Calculations on the (110) surface of CoPtNi3 (space group I4mm, tetragonal) (thickness t = 7.3 Å) with TM yield a work function of 5.05 eV.

Calculations on the (010) surface of Au5Zn2Al2 (space group C2/m) (4.4 Å film) with PBEsol yield a work function of 4.72 eV.

With HSE06, we obtain for the (11-20) surface of ScCrAs2 (space group R-3m, rhombohedral) (thickness t = 5.6 Å) a work function of 4.46 eV.

Calculations on the (001) surface of LaZnGa3 (space group P21/m, monoclinic) (thickness t = 17.1 Å) with PBEsol yield a work function of 4.47 eV.

With r2SCAN, we obtain for the (110) surface of CrCo4 (space group I4/m, tetragonal) (thickness t = 11.6 Å) (remark: doubtful) a work function of 4.53 eV.

Calculations on the (100) surface of CaMgP (space group I4/mmm, tetragonal) (thickness t = 10.2 Å) with r2SCAN yield a work function of 3.39 eV.

Calculations on the (001) surface of Ni2SnAs (space group Pmmn) (6.5 Å film) with PBEsol yield a work function of 3.94 eV.

With r2SCAN, we obtain for the (11-20) surface of HfZrNb2N4 (space group P3m1, trigonal) (thickness t = 4.6 Å) a work function of 3.87 eV.

Calculations on a (101) slab of NbIr (slab thickness of about 9 Å) with PBEsol+SOC yield a work function of 4.71 eV.

Calculations on the (110) surface of TiTe4 (space group P4/mcc) (13.7 Å film) with mBEEF yield a work function of 4.68 eV.

Calculations on the (10-10) surface of LaScNi2Ga2 (space group P-3m1) (14.7 Å film) with HSE12s (remark: doubtful: the cells may differ in a second way, such as a distortion that only some of them made, so their differences needn't come from the stated change) yield a work function of 3.48 eV.

With PBEsol, we obtain for the (010) surface of NbWPd2Si2 (space group P21/m) (5.5 Å film) a work function of 4.63 eV.

Calculations on a (001) slab of MgZr (roughly 10 Å in thickness, corresponding to a {100} face of the cubic parent) with PBEsol yield a work function of 3.66 eV.

With SCAN+rVV10, we obtain for the (100) surface of TiV2WN2 (space group Imm2) (5.9 Å film) a work function of 4.05 eV.

With WC, we obtain for the (110) surface of Ta2AuAl (space group P4mm, tetragonal) (thickness t = 8.0 Å) a work function of 4.21 eV.

Calculations on a (100) slab of HfVGa (~9 Å thick, indexed on the ordered crystal's axes) with r2SCAN yield a work function of 3.97 eV.

With LDA, we obtain for the (100) surface of Pt3In (space group I4/mmm, tetragonal) (thickness t = 4.1 Å) a work function of 5.09 eV.

With BEEF-vdW, we obtain for a (100) film of VRh8 (about 8 Å thick ({110} on the underlying cubic axes), with Ni for the outermost Rh) (remark: doubtful) a work function of 4.70 eV.

With r2SCAN+SOC, we obtain for the (110) surface of SrRh2SiGe (space group P4/nmm, tetragonal) (thickness t = 6.3 Å) a work function of 3.62 eV.

Calculations on a (010) slab of TiNb3Ga2 (film thickness ~13 Å, plane indexed on the ordered lattice, In replacing the outermost Ga atoms) with r2SCAN yield a work function of 4.49 eV.

With PBEsol, we obtain for the (11-20) surface of LaIrSbO6 (space group P312, trigonal) (thickness t = 10.6 Å) a work function of 5.39 eV.

With HSE06, we obtain for a (0001) slab of Y3Co2 (slab thickness of about 12 Å) a work function of 2.52 eV.

With vdW-DF-cx, we obtain for the (10-11) surface of Pd2AuSn4 (space group R-3m, rhombohedral) (thickness t = 11.2 Å) (remark: doubtful) a work function of 4.41 eV.

With HSEsol, we obtain for the (11-20) surface of LaAu2ZnGa2 (space group P-3m1, trigonal) (thickness t = 8.8 Å) a work function of 4.03 eV.